First-principles data

monoclinic Ga2InSc3N6 [C2/m] | r2SCAN (remark: doubtful) | hole eff. mass (directional harmonic avg.) 0.610 m_e
rhombohedral Sn2GeSi (11-20) surface [R3m], 8.5 Å film, hydrogen-capped | PBEsol | E_vac − E_CBM 3.80 eV
Au2Cu [P-3m1] | PW91 | density of states within about 0.2 eV of the Fermi energy 0.281 states/eV per atom | average electron speed at the Fermi level 11.87 10⁵ m/s
orthorhombic W3Nb2 [Fmmm], Vac_W⁰ (8-fold site), 35-atom cell, Nb-rich | r2SCAN+D3(BJ)-ATM (remark: doubtful: it includes the strain energy of another functional's geometry) | formation energy E_f 4.34 eV
tetragonal KRbBrI (110) surface [P4/mmm], 10.6 Å film | HSE03 | calculated direct gap Eg,dir 4.782 eV
GeSiCSn [R3m], B substituting for Si, 1 in 7 | PBEsol | density of states within about 0.4 eV of the Fermi energy 0.102 states/eV per atom
NbMn, (010) film, about 11 Å thick ({110} on the underlying cubic axes), with Cr for the outermost Mn | PBE | net magnetic moment μ 0.13 μB/atom
monoclinic VZrS2Se2 [Pm] | vdW-DF-C09 | net magnetic moment μ 0.17 μB/atom